Relaxed structures from a DFT study of Sn on Si's site next to Te on Si's site in Si (Fd-3m)

They can include metastable forms and reference structures, such as a clean host or a free molecule. Learned potentials proposed many of the starting structures, and made any amorphous part.

A periodic cell (Si214SnTe, charge +1, net moment 1 μB), relaxed in HSE06:
216
Lattice="16.3327 0 0 0 0 16.3327 0 -16.3327 0" pbc="T T T"
Si 11.567 -15.65 0.679
Si 0.682 -15.648 0.683
Si 6.135 -15.647 0.687
Si 3.407 -12.924 0.684
Si 8.848 -12.928 0.68
Si 14.289 -12.928 0.679
Si 0.683 -10.202 0.687
Si 6.126 -10.207 0.682
Si 11.566 -10.209 0.68
Si 3.405 -7.486 0.683
Si 8.845 -7.487 0.682
Si 14.286 -7.496 0.687
Si 0.681 -4.768 0.683
Si 6.124 -4.766 0.683
Si 11.563 -4.768 0.684
Si 3.407 -2.042 0.683
Si 8.841 -2.044 0.687
Si 14.287 -2.043 0.683
Si 4.768 -14.286 2.04
Si 10.207 -14.288 2.038
Si 15.652 -14.286 2.037
Si 2.046 -11.56 2.037
Si 7.486 -11.568 2.041
Si 12.927 -11.569 2.038
Si 15.65 -8.851 2.037
Si 4.765 -8.846 2.043
Si 10.206 -8.848 2.041
Si 2.043 -6.126 2.041
Si 7.485 -6.127 2.043
Si 12.925 -6.129 2.04
Si 4.765 -3.404 2.041
Si 10.199 -3.407 2.037
Si 15.649 -3.406 2.037
Si 2.045 -0.678 2.037
Si 7.49 -0.678 2.037
Si 12.925 -0.68 2.037
Si 3.406 -15.649 3.394
Si 8.84 -15.647 3.393
Si 14.284 -15.645 3.392
Si 0.678 -12.914 3.387
Si 6.125 -12.926 3.403
Si 11.565 -12.926 3.398
Si 3.405 -10.205 3.403
Si 8.845 -10.207 3.402
Si 14.286 -10.201 3.393
Si 0.683 -7.501 3.388
Si 6.124 -7.485 3.403
Si 11.565 -7.486 3.403
Si 3.405 -4.767 3.401
Si 8.844 -4.766 3.403
Si 14.288 -4.767 3.394
Si 0.68 -2.041 3.39
Si 6.14 -2.045 3.388
Si 11.553 -2.04 3.387
Si 2.05 -14.269 4.739
Si 15.653 -11.549 4.744
Si 15.641 -6.154 4.734
Si 12.907 -3.412 4.739
Si 4.793 -0.67 4.734
Si 10.188 -0.682 4.744
Si 15.649 -0.678 4.741
Si 7.488 -14.286 4.759
Si 12.926 -14.287 4.756
Si 4.765 -11.565 4.762
Si 10.206 -11.567 4.76
Si 2.043 -8.847 4.762
Si 7.485 -8.846 4.762
Si 12.925 -8.849 4.759
Si 4.763 -6.124 4.765
Si 10.203 -6.127 4.762
Si 2.039 -3.4 4.752
Si 7.486 -3.404 4.762
Si 0.656 -15.608 6.076
Si 6.133 -15.649 6.121
Si 11.535 -15.644 6.092
Si 3.404 -12.924 6.123
Si 8.844 -12.924 6.12
Si 14.283 -12.896 6.092
Si 0.681 -10.205 6.121
Si 6.124 -10.205 6.123
Si 11.563 -10.205 6.12
Si 3.405 -7.488 6.122
Si 8.844 -7.486 6.122
Si 14.288 -7.494 6.121
Si 0.695 -4.817 6.072
Si 6.127 -4.767 6.122
Si 11.563 -4.765 6.123
Si 3.456 -2.056 6.072
Si 8.844 -2.042 6.121
Si 14.246 -2.017 6.076
Si 15.464 -3.592 7.296
Si 2.231 -0.493 7.296
Si 15.653 -14.234 7.445
Si 12.873 -0.682 7.445
Si 4.788 -14.269 7.477
Si 10.199 -14.285 7.482
Si 2.045 -11.561 7.482
Si 7.49 -11.56 7.481
Si 12.924 -11.56 7.482
Si 10.199 -8.851 7.481
Si 15.649 -8.851 7.483
Si 4.765 -8.847 7.485
Si 2.039 -6.137 7.488
Si 7.486 -6.126 7.485
Si 12.907 -6.15 7.477
Si 4.775 -3.4 7.488
Si 10.2 -3.407 7.482
Si 7.49 -0.678 7.483
Si 14.158 -15.519 8.697
Te 0.782 -2.144 8.745
Si 8.845 -15.648 8.845
Si 0.68 -12.912 8.847
Si 6.141 -12.914 8.849
Si 11.537 -12.898 8.84
Si 3.407 -10.205 8.847
Si 8.841 -10.202 8.845
Si 14.287 -10.206 8.845
Si 0.68 -7.499 8.847
Si 6.14 -7.501 8.844
Si 11.553 -7.502 8.849
Si 3.456 -4.817 8.833
Si 8.844 -4.768 8.847
Si 6.137 -2.041 8.847
Si 11.551 -2.041 8.847
Si 3.451 -15.608 8.872
Si 14.246 -4.813 8.872
Si 7.49 -14.286 10.208
Si 2.082 -14.234 10.207
Si 12.886 -14.248 10.204
Si 10.191 -11.552 10.21
Si 15.65 -11.559 10.21
Si 4.783 -11.549 10.207
Si 2.045 -8.851 10.211
Si 7.49 -8.851 10.21
Si 12.925 -8.851 10.208
Si 4.793 -6.154 10.219
Si 10.188 -6.144 10.207
Si 15.649 -6.147 10.211
Si 7.49 -3.406 10.211
Si 12.873 -3.443 10.207
Si 4.786 -0.678 10.211
Si 10.197 -0.679 10.21
Si 2.231 -3.592 10.396
Sn 15.482 -0.51 10.378
Si 11.566 -15.657 11.564
Si 6.135 -15.645 11.576
Si 3.435 -12.896 11.577
Si 8.848 -12.928 11.571
Si 14.296 -12.927 11.564
Si 0.682 -10.206 11.573
Si 6.135 -10.201 11.574
Si 11.567 -10.209 11.571
Si 3.406 -7.494 11.572
Si 8.84 -7.496 11.574
Si 14.284 -7.497 11.576
Si 0.656 -4.813 11.614
Si 6.133 -4.767 11.572
Si 11.535 -4.796 11.577
Si 3.451 -2.017 11.614
Si 8.845 -2.043 11.573
Si 0.831 -15.519 11.702
Si 14.158 -2.192 11.702
Si 4.771 -14.287 12.934
Si 10.21 -14.291 12.93
Si 2.046 -11.56 12.936
Si 7.489 -11.569 12.933
Si 12.93 -11.571 12.93
Si 10.207 -8.85 12.933
Si 15.652 -8.851 12.935
Si 4.768 -8.849 12.935
Si 7.488 -6.129 12.935
Si 12.926 -6.132 12.934
Si 10.199 -3.407 12.936
Si 7.49 -0.68 12.935
Si 15.656 -14.248 12.974
Si 2.05 -6.15 12.953
Si 4.788 -3.411 12.953
Si 15.653 -3.443 12.987
Si 2.082 -0.682 12.987
Si 12.886 -0.684 12.974
Si 8.848 -15.65 14.293
Si 14.296 -15.657 14.294
Si 3.435 -15.644 14.325
Si 0.687 -12.898 14.323
Si 6.13 -12.926 14.295
Si 11.57 -12.931 14.29
Si 3.407 -10.205 14.297
Si 8.848 -10.209 14.294
Si 14.289 -10.209 14.293
Si 0.678 -7.502 14.307
Si 6.125 -7.486 14.295
Si 11.565 -7.491 14.295
Si 3.404 -4.765 14.297
Si 8.844 -4.768 14.297
Si 14.283 -4.796 14.325
Si 0.68 -2.041 14.309
Si 6.141 -2.04 14.307
Si 11.537 -2.048 14.323
Si 2.046 -14.285 15.661
Si 7.489 -14.288 15.653
Si 12.93 -14.291 15.65
Si 4.767 -11.567 15.654
Si 10.209 -11.57 15.651
Si 15.65 -11.552 15.669
Si 2.046 -8.851 15.661
Si 12.927 -8.85 15.653
Si 7.486 -8.848 15.654
Si 4.765 -6.127 15.657
Si 10.206 -6.128 15.654
Si 15.653 -6.144 15.672
Si 2.045 -3.407 15.66
Si 7.49 -3.407 15.661
Si 12.924 -3.407 15.661
Si 4.783 -0.682 15.672
Si 10.191 -0.678 15.669
Si 15.65 -0.679 15.663

A periodic cell (Si214SnTe, charge +2), relaxed in HSE06:
216
Lattice="16.3327 0 0 0 0 16.3327 0 -16.3327 0" pbc="T T T"
Si 0.682 -15.647 0.682
Si 6.136 -15.647 0.686
Si 11.566 -15.649 0.68
Si 3.408 -12.925 0.682
Si 8.848 -12.927 0.679
Si 14.289 -12.927 0.68
Si 0.683 -10.2 0.687
Si 6.127 -10.207 0.68
Si 11.567 -10.209 0.679
Si 3.407 -7.487 0.681
Si 8.847 -7.488 0.68
Si 14.286 -7.497 0.686
Si 0.682 -4.769 0.682
Si 6.127 -4.767 0.681
Si 11.564 -4.769 0.682
Si 3.409 -2.042 0.682
Si 8.84 -2.044 0.687
Si 14.286 -2.043 0.682
Si 4.77 -14.285 2.037
Si 10.207 -14.287 2.038
Si 15.652 -14.287 2.037
Si 2.047 -11.563 2.038
Si 7.488 -11.567 2.039
Si 12.927 -11.568 2.038
Si 4.767 -8.847 2.04
Si 10.207 -8.848 2.039
Si 15.65 -8.85 2.038
Si 2.044 -6.128 2.039
Si 7.487 -6.127 2.041
Si 12.924 -6.131 2.037
Si 4.767 -3.405 2.039
Si 10.202 -3.408 2.038
Si 15.649 -3.408 2.033
Si 2.047 -0.677 2.033
Si 7.489 -0.678 2.038
Si 12.926 -0.68 2.037
Si 3.408 -15.649 3.39
Si 8.841 -15.647 3.391
Si 14.283 -15.644 3.392
Si 0.677 -12.918 3.39
Si 6.127 -12.926 3.4
Si 11.565 -12.925 3.397
Si 3.406 -10.207 3.4
Si 8.847 -10.207 3.4
Si 14.286 -10.202 3.391
Si 0.686 -7.5 3.387
Si 6.127 -7.488 3.4
Si 11.565 -7.488 3.4
Si 3.41 -4.771 3.395
Si 8.846 -4.767 3.4
Si 14.288 -4.769 3.39
Si 0.682 -2.043 3.382
Si 6.14 -2.047 3.387
Si 11.557 -2.038 3.39
Si 2.056 -14.27 4.74
Si 15.653 -11.55 4.744
Si 15.64 -6.156 4.731
Si 2.04 -3.401 4.739
Si 12.909 -3.417 4.74
Si 4.796 -0.668 4.731
Si 10.189 -0.681 4.744
Si 15.653 -0.682 4.734
Si 7.49 -14.285 4.757
Si 12.925 -14.286 4.755
Si 4.768 -11.565 4.759
Si 10.207 -11.567 4.759
Si 12.924 -8.85 4.756
Si 2.044 -8.849 4.76
Si 7.486 -8.847 4.76
Si 4.766 -6.127 4.761
Si 10.204 -6.129 4.759
Si 7.488 -3.405 4.76
Si 0.652 -15.612 6.078
Si 6.137 -15.649 6.119
Si 11.536 -15.643 6.091
Si 3.406 -12.92 6.121
Si 8.845 -12.925 6.119
Si 14.282 -12.896 6.091
Si 0.682 -10.206 6.118
Si 6.127 -10.207 6.121
Si 11.564 -10.206 6.119
Si 3.41 -7.493 6.117
Si 8.846 -7.487 6.121
Si 14.288 -7.498 6.119
Si 0.706 -4.821 6.067
Si 6.132 -4.771 6.117
Si 11.56 -4.766 6.121
Si 3.46 -2.067 6.067
Si 8.845 -2.042 6.118
Si 14.251 -2.013 6.078
Si 15.501 -3.573 7.315
Si 2.212 -0.529 7.315
Si 15.655 -14.23 7.448
Si 12.87 -0.683 7.448
Si 4.787 -14.27 7.471
Si 10.2 -14.285 7.481
Si 2.046 -11.561 7.481
Si 7.489 -11.563 7.48
Si 12.924 -11.56 7.481
Si 15.649 -8.854 7.48
Si 4.767 -8.849 7.483
Si 10.202 -8.85 7.48
Si 2.041 -6.149 7.487
Si 7.488 -6.128 7.483
Si 12.909 -6.148 7.471
Si 4.788 -3.401 7.487
Si 10.2 -3.407 7.481
Si 7.494 -0.677 7.48
Si 14.148 -15.509 8.695
Si 8.845 -15.647 8.845
Si 0.68 -12.908 8.847
Si 6.137 -12.918 8.85
Si 11.534 -12.895 8.839
Si 3.409 -10.206 8.846
Si 8.84 -10.2 8.844
Si 14.286 -10.206 8.845
Si 0.682 -7.506 8.845
Si 6.14 -7.5 8.841
Si 11.557 -7.498 8.85
Si 3.46 -4.821 8.821
Si 8.845 -4.769 8.846
Te 0.761 -2.122 8.766
Si 6.145 -2.043 8.845
Si 11.547 -2.04 8.848
Si 3.449 -15.612 8.875
Si 14.251 -4.81 8.875
Si 7.49 -14.287 10.208
Si 2.079 -14.23 10.205
Si 12.879 -14.24 10.209
Si 15.649 -11.557 10.21
Si 4.783 -11.55 10.207
Si 10.189 -11.55 10.211
Si 2.047 -8.854 10.211
Si 12.926 -8.851 10.208
Si 7.489 -8.85 10.21
Si 4.796 -6.157 10.22
Si 15.654 -6.154 10.206
Si 10.189 -6.144 10.207
Si 7.494 -3.408 10.211
Si 12.87 -3.44 10.205
Si 4.793 -0.682 10.206
Si 10.196 -0.677 10.21
Si 2.212 -3.573 10.359
Sn 15.461 -0.489 10.398
Si 11.562 -15.654 11.566
Si 6.135 -15.644 11.577
Si 3.436 -12.896 11.577
Si 8.847 -12.927 11.571
Si 14.294 -12.922 11.566
Si 0.682 -10.206 11.574
Si 6.136 -10.202 11.573
Si 11.566 -10.208 11.571
Si 3.408 -7.498 11.571
Si 8.841 -7.497 11.573
Si 14.283 -7.496 11.577
Si 0.652 -4.81 11.609
Si 6.137 -4.769 11.571
Si 11.536 -4.797 11.577
Si 3.449 -2.013 11.609
Si 8.845 -2.043 11.574
Si 0.832 -15.509 11.711
Si 14.149 -2.192 11.711
Si 4.772 -14.286 12.935
Si 10.208 -14.289 12.931
Si 2.046 -11.56 12.935
Si 7.489 -11.568 12.933
Si 12.928 -11.568 12.931
Si 4.771 -8.85 12.936
Si 15.652 -8.851 12.934
Si 10.207 -8.85 12.933
Si 7.49 -6.131 12.936
Si 12.925 -6.133 12.935
Si 10.2 -3.406 12.935
Si 7.49 -0.68 12.934
Si 15.651 -14.24 12.981
Si 2.056 -6.148 12.951
Si 4.787 -3.417 12.951
Si 15.655 -3.44 12.99
Si 2.079 -0.683 12.99
Si 12.879 -0.679 12.98
Si 14.294 -15.654 14.298
Si 3.436 -15.643 14.324
Si 8.847 -15.649 14.293
Si 0.688 -12.895 14.326
Si 6.13 -12.925 14.295
Si 11.569 -12.93 14.291
Si 3.408 -10.206 14.296
Si 8.848 -10.209 14.293
Si 14.289 -10.208 14.293
Si 0.677 -7.498 14.303
Si 6.127 -7.488 14.294
Si 11.565 -7.491 14.295
Si 3.406 -4.766 14.3
Si 8.845 -4.769 14.296
Si 14.282 -4.797 14.324
Si 0.68 -2.04 14.313
Si 6.137 -2.038 14.303
Si 11.534 -2.049 14.326
Si 2.046 -14.285 15.66
Si 7.489 -14.287 15.652
Si 12.928 -14.289 15.652
Si 4.768 -11.567 15.653
Si 10.208 -11.569 15.651
Si 15.649 -11.55 15.671
Si 2.047 -8.85 15.658
Si 7.488 -8.848 15.653
Si 12.927 -8.85 15.652
Si 4.768 -6.129 15.656
Si 10.207 -6.128 15.653
Si 15.653 -6.144 15.671
Si 2.046 -3.407 15.66
Si 7.489 -3.408 15.658
Si 12.924 -3.406 15.66
Si 4.783 -0.681 15.671
Si 10.189 -0.677 15.671
Si 15.649 -0.677 15.664

A periodic cell (Si214SnTe), relaxed in HSE06:
216
Lattice="16.3327 0 0 0 0 16.3327 0 -16.3327 0" pbc="T T T"
Si 11.568 -15.651 0.678
Si 0.683 -15.649 0.682
Si 6.134 -15.648 0.687
Si 3.407 -12.924 0.683
Si 8.848 -12.928 0.679
Si 14.29 -12.929 0.678
Si 0.683 -10.202 0.685
Si 6.125 -10.206 0.682
Si 11.567 -10.209 0.679
Si 3.404 -7.484 0.683
Si 8.845 -7.486 0.682
Si 14.287 -7.495 0.687
Si 0.681 -4.767 0.683
Si 6.124 -4.765 0.683
Si 11.563 -4.768 0.683
Si 3.406 -2.042 0.683
Si 8.842 -2.044 0.685
Si 14.288 -2.043 0.682
Si 4.766 -14.287 2.04
Si 10.208 -14.289 2.038
Si 15.652 -14.286 2.036
Si 2.046 -11.558 2.036
Si 7.486 -11.568 2.041
Si 12.928 -11.568 2.038
Si 15.651 -8.852 2.036
Si 4.765 -8.845 2.043
Si 10.207 -8.847 2.041
Si 2.043 -6.125 2.041
Si 7.484 -6.126 2.043
Si 12.927 -6.127 2.04
Si 4.764 -3.404 2.041
Si 10.198 -3.406 2.036
Si 15.65 -3.405 2.038
Si 2.044 -0.678 2.038
Si 7.491 -0.679 2.036
Si 12.925 -0.68 2.036
Si 3.405 -15.65 3.397
Si 8.84 -15.648 3.393
Si 14.286 -15.646 3.391
Si 0.68 -12.912 3.385
Si 6.123 -12.927 3.404
Si 11.566 -12.927 3.397
Si 3.404 -10.205 3.403
Si 8.845 -10.206 3.402
Si 14.287 -10.201 3.393
Si 0.682 -7.501 3.387
Si 6.123 -7.484 3.404
Si 11.566 -7.484 3.404
Si 3.403 -4.764 3.402
Si 8.844 -4.765 3.403
Si 14.289 -4.766 3.397
Si 0.68 -2.041 3.395
Si 6.14 -2.043 3.387
Si 11.552 -2.041 3.385
Si 2.047 -14.27 4.74
Si 15.654 -11.548 4.743
Si 15.643 -6.151 4.736
Si 12.909 -3.408 4.74
Si 4.791 -0.671 4.736
Si 10.187 -0.682 4.744
Si 15.646 -0.674 4.745
Si 7.487 -14.287 4.761
Si 12.928 -14.288 4.756
Si 4.763 -11.565 4.764
Si 10.206 -11.567 4.76
Si 2.043 -8.847 4.763
Si 7.484 -8.845 4.762
Si 12.927 -8.848 4.761
Si 4.761 -6.121 4.766
Si 10.204 -6.124 4.763
Si 2.041 -3.402 4.759
Si 7.486 -3.404 4.763
Si 6.13 -15.65 6.122
Si 0.658 -15.607 6.075
Si 11.536 -15.645 6.093
Si 3.403 -12.928 6.124
Si 8.844 -12.924 6.12
Si 14.285 -12.897 6.093
Si 0.681 -10.205 6.121
Si 6.124 -10.205 6.123
Si 11.563 -10.204 6.12
Si 3.403 -7.486 6.124
Si 8.844 -7.484 6.123
Si 14.289 -7.491 6.122
Si 0.691 -4.815 6.073
Si 6.125 -4.764 6.124
Si 11.567 -4.764 6.124
Si 3.454 -2.052 6.073
Si 8.844 -2.042 6.121
Si 14.247 -2.019 6.075
Si 15.445 -3.606 7.282
Si 2.245 -0.473 7.282
Si 15.653 -14.238 7.442
Si 12.877 -0.681 7.442
Si 4.787 -14.27 7.48
Si 10.199 -14.286 7.481
Si 2.046 -11.561 7.481
Si 7.491 -11.558 7.481
Si 12.925 -11.559 7.48
Si 10.198 -8.852 7.481
Si 4.764 -8.847 7.484
Si 15.65 -8.85 7.483
Si 2.041 -6.129 7.486
Si 7.486 -6.125 7.484
Si 12.909 -6.148 7.48
Si 4.768 -3.402 7.486
Si 10.201 -3.406 7.481
Si 7.489 -0.678 7.483
Si 14.163 -15.523 8.696
Te 0.791 -2.152 8.736
Si 8.845 -15.649 8.844
Si 0.681 -12.916 8.846
Si 6.142 -12.912 8.847
Si 11.539 -12.9 8.84
Si 3.406 -10.205 8.846
Si 8.842 -10.202 8.844
Si 14.289 -10.206 8.844
Si 0.68 -7.493 8.847
Si 6.14 -7.501 8.845
Si 11.552 -7.503 8.847
Si 3.454 -4.815 8.836
Si 8.844 -4.767 8.846
Si 6.132 -2.041 8.847
Si 11.555 -2.042 8.846
Si 3.452 -15.607 8.869
Si 14.247 -4.812 8.869
Si 7.491 -14.286 10.208
Si 12.891 -14.252 10.201
Si 2.085 -14.238 10.207
Si 10.192 -11.553 10.209
Si 15.652 -11.56 10.208
Si 4.784 -11.548 10.206
Si 7.491 -8.852 10.209
Si 12.925 -8.852 10.208
Si 2.044 -8.85 10.21
Si 4.791 -6.152 10.217
Si 10.187 -6.144 10.206
Si 15.646 -6.142 10.213
Si 7.489 -3.405 10.21
Si 12.877 -3.446 10.207
Si 4.782 -0.674 10.213
Si 10.199 -0.68 10.208
Si 2.245 -3.606 10.415
Sn 15.486 -0.514 10.374
Si 11.569 -15.658 11.562
Si 6.136 -15.646 11.574
Si 3.434 -12.897 11.575
Si 8.849 -12.929 11.569
Si 14.298 -12.93 11.562
Si 0.683 -10.206 11.571
Si 6.134 -10.201 11.573
Si 11.568 -10.21 11.569
Si 3.405 -7.491 11.57
Si 8.84 -7.495 11.573
Si 14.286 -7.497 11.574
Si 0.658 -4.812 11.613
Si 6.13 -4.766 11.57
Si 11.536 -4.795 11.575
Si 3.452 -2.019 11.613
Si 8.845 -2.043 11.571
Si 0.831 -15.523 11.697
Si 14.163 -2.192 11.697
Si 4.771 -14.288 12.932
Si 10.211 -14.293 12.927
Si 2.047 -11.559 12.934
Si 7.489 -11.568 12.932
Si 12.932 -11.572 12.927
Si 10.208 -8.85 12.932
Si 15.652 -8.852 12.934
Si 4.767 -8.848 12.933
Si 7.487 -6.127 12.933
Si 12.928 -6.131 12.932
Si 10.199 -3.407 12.934
Si 7.491 -0.68 12.934
Si 15.659 -14.252 12.968
Si 2.047 -6.148 12.95
Si 4.787 -3.408 12.95
Si 15.653 -3.446 12.982
Si 2.085 -0.681 12.982
Si 12.891 -0.687 12.968
Si 8.849 -15.651 14.292
Si 14.298 -15.658 14.291
Si 3.435 -15.645 14.324
Si 0.687 -12.9 14.321
Si 6.13 -12.927 14.294
Si 11.572 -12.932 14.288
Si 3.407 -10.204 14.296
Si 8.848 -10.209 14.293
Si 14.29 -10.21 14.292
Si 0.68 -7.503 14.308
Si 6.123 -7.484 14.294
Si 11.566 -7.49 14.294
Si 3.403 -4.764 14.293
Si 8.844 -4.768 14.296
Si 14.285 -4.795 14.324
Si 0.681 -2.042 14.305
Si 6.142 -2.04 14.308
Si 11.539 -2.048 14.321
Si 12.932 -14.293 15.649
Si 2.047 -14.286 15.661
Si 7.489 -14.289 15.652
Si 4.767 -11.567 15.653
Si 10.21 -11.57 15.65
Si 15.651 -11.553 15.668
Si 2.046 -8.852 15.662
Si 12.928 -8.85 15.652
Si 7.486 -8.847 15.653
Si 4.764 -6.124 15.656
Si 10.206 -6.128 15.653
Si 15.653 -6.144 15.672
Si 2.046 -3.406 15.659
Si 7.491 -3.406 15.662
Si 12.925 -3.407 15.661
Si 4.783 -0.682 15.672
Si 10.192 -0.679 15.668
Si 15.652 -0.68 15.661
